Calculated properties

gaseous GaMe(OiPr), name: isopropoxo(methyl)gallium by binary-encounter-Bethe (BEB) theory on G0W0 levels//ωB97X-D3(BJ) (remark: not checked against measurements) => electron energy at the peak of the ionization cross section 76 eV
gaseous SePhCl, name: chloro(phenyl)selenium by binary-encounter-Bethe (BEB) theory on Hartree-Fock orbitals with an ωB97M-V threshold (remark: not checked against measurements) => electron energy at the peak of the ionization cross section 70 eV